First-principles data

SrFeCO2 (P4/mmm) by DFT-PBE → electronic DOS in a window of about ±0.4 eV centered on the Fermi energy 0.433 states/eV per atom, degree of spin polarisation around EF -21.33 %, max. atomic spin moment ms 2.009 μB